Computed values

According to r²SCAN, Ta2AuAl3 in P63/mmc has a (ρλ)_max (worst transport axis) of 46.9 ×10⁻¹⁶ Ω m².
According to r²SCAN, ScMg2Ag in No. 216 has an average Bader charge of Sc of 1.28 e, an average Bader charge of Mg of 0.94 e and an average Bader charge of Ag of -3.15 e.
According to r2SCAN+rVV10, Co5RhTe12 in No. 12 has a Co 3d orbital occupancy per atom of 8.0, an occupied Co 3d band center relative to the Fermi level of -1.61 eV, a Rh 4d orbital occupancy per atom of 8.4, an occupied Rh 4d band center relative to the Fermi level of -2.72 eV, a Te 5s orbital occupancy per atom of 1.9 and an occupied Te 5s band center relative to the Fermi level of -11.45 eV.
At the r²SCAN level, Y3Ir2Ga9 in No. 71 shows an absorptive part of the interband relative permittivity at 0.5 eV of 31, an absorptive part of the interband relative permittivity at 0.75 eV of 26, an absorptive part of the interband relative permittivity at 1 eV of 24, an absorptive part of the interband relative permittivity at 1.25 eV of 30, an absorptive part of the interband relative permittivity at 1.5 eV of 32 and an absorptive part of the interband relative permittivity at 2 eV of 31.
At the r²SCAN level, ScZr11 in No. 191 shows an absorptive part of the interband relative permittivity at 3 eV of 16 and an absorptive part of the interband relative permittivity at 5 eV of 8.7.
At the r²SCAN level, HfZrNiCu in No. 38 shows a minimum Ni–Cu interatomic distance of 2.58 Å, a minimum Hf–Ni interatomic distance of 2.69 Å and a minimum Zr–Cu interatomic distance of 2.70 Å.
At the HSE level, Rb2AgPSe4 in No. 2 shows a calculated direct gap Eg^dir of 2.41 eV and a calculated band gap including spin-orbit coupling of 2.33 eV.
According to r²SCAN, Ba4Bi3F17 in No. 1 has an elastic tensor component C44 of 31.0 GPa, an elastic tensor component C55 of 39.6 GPa, an elastic tensor component C66 of 33.0 GPa, an elastic tensor component C14 of 1.6 GPa, an elastic tensor component C15 of -2.9 GPa and an elastic tensor component C16 of 10.0 GPa.
According to r²SCAN, Nb5Cr4Ru in P4/mmm has an elastic tensor component C11 of 359 GPa, an elastic tensor component C12 of 118 GPa, an elastic tensor component C13 of 119 GPa, an elastic tensor component C33 of 361 GPa, an elastic tensor component C44 of 38.0 GPa and an elastic tensor component C66 of 49.0 GPa.
According to r²SCAN, Sr2Ni2Zn in C2/c has a Vzz(Sr) of 5.59 ×10²¹ V/m², a Sr-site field-gradient asymmetry parameter of 0.73, an absolute value of the nuclear quadrupole coupling constant of strontium of 41.2 MHz, a Sr NQR frequency ν_NQR (highest line) of 6.56 MHz, a Vzz(Ni) of 2.26 ×10²¹ V/m² and a Ni-site field-gradient asymmetry parameter of 0.60.
According to r2SCAN+U shifted to the HSE06 gap, Sm5V2O12 in No. 12 has a n(0) of 2.28, an ε_inf of 5.20, a 589 nm refractive index of 1.98, a birefringence Δn at long wavelengths of 0.369, a birefringence value (Δn) at λ = 589 nm of 1.330 and a direct absorption onset at α = 1 μm⁻¹ of 1.73 eV.
According to r²SCAN, siegenite (Ni2CoS4) has a μ_0M_s of 0.080 T and a spin polarisation at the Fermi level of -52 %.